First-principles data

Crystal & Case & Functional & Remark & Thermochemical threshold Eth(0 K) [eV] \\
\hline
gas-phase dissociative electron attachment e⁻ + ZrPh(OMe)3 → Zr(OMe)3⁻ + Ph & - & PBE0-D3(BJ)//ωB97X-D3(BJ) & not checked against measurements & 3.19 \\
the gas-phase dissociative ionization e⁻ + FeCpMe(CO)2 → FeCp(CO)2⁺ + CH3 + 2 e⁻ & - & ωB97M-V//ωB97X-D3(BJ) & not checked against measurements & 8.64 \\
the gas-phase ion-pair formation e⁻ + Si(OMe)2(OEt) → Si(OMe)2⁺ + OEt⁻ + e⁻ & - & CCSD(T)//ωB97X-D3(BJ) & not checked against measurements & 9.77 \\
the gas-phase dissociative ionization e⁻ + AsMe2(SiMe3) → AsMe(SiMe3)⁺ (rearranged) + CH3 + 2 e⁻ & - & PBE0-D3(BJ)//ωB97X-D3(BJ) & not checked against measurements & 9.78 \\
gas-phase dissociative ionization e⁻ + Hf(OMe)4(OMe2) → Hf(OMe)4 + Me2O⁺ + 2 e⁻ & - & ωB97M-V//ωB97X-D3(BJ) & not checked against measurements & 10.24 \\
the gas-phase ion-pair formation e⁻ + TiCl4(thf) → TiCl3(thf)⁺ + Cl⁻ + e⁻ & thf: tetrahydrofuran & ωB97M-V//ωB97X-D3(BJ) & not checked against measurements & 6.49 \\
gas-phase dissociative ionization e⁻ + SiCl4(NHMe2) → SiCl4⁺ + HNMe2 + 2 e⁻ & - & CCSD(T)//ωB97X-D3(BJ) & not checked against measurements & 11.72 \\
gas-phase dissociative ionization e⁻ + CrO2H(NMe2) → CrO2H + NMe2⁺ (rearranged) + 2 e⁻ & - & PBE0-D3(BJ)//ωB97X-D3(BJ) & not checked against measurements; the double hybrid and the other functionals disagree & 9.02 \\
dissociative electron capture by gaseous MoF5(NiPr2) to give MoF4(NiPr2) + F⁻ & - & ωB97M-V//ωB97X-D3(BJ) & not checked against measurements & -0.17 \\
SnCl3⁻ + NSi2H6 channel of dissociative attachment to SnCl3(NSi2H6) in the gas phase & - & CCSD(T)//ωB97X-D3(BJ) & not checked against measurements & -0.63 \\
gas-phase dissociative ionization e⁻ + SiMe3(hfac) → SiMe2(hfac)⁺ + CH3 + 2 e⁻ & hfac: hexafluoroacetylacetonato & ωB97M-V//ωB97X-D3(BJ) & not checked against measurements & 8.60 \\
gas-phase electron-impact dissociative ionization of NbF5·py to NbF5⁺ + neutral pyridine, with 2 electrons outgoing & py: pyridine & ωB97M-V//ωB97X-D3(BJ) & not checked against measurements & 14.54 \\
gas-phase ion-pair formation e⁻ + Hf(NHMe)(NMe2)3 → Hf(NMe2)3⁺ + NHMe⁻ + e⁻ & - & PBE0-D3(BJ)//ωB97X-D3(BJ) & not checked against measurements & 9.12 \\